Within GGA-PBEsol, monoclinic Bi1 Li1 Nb1 O6 Sc1 (space group No. 6) is found to have an average nearest-neighbor distance around Bi (CN = 5) of 2.389 Å and an average nearest-neighbor distance around Sc (CN = 5) of 2.050 Å.